Computed values

stack of monoclinic HfO2(001) between TiN(111) electrodes by HSE06 hybrid DFT (remark: one small model of the interface) → areal density of electrons transferred to the electrode (Bader) -5.07 per nm²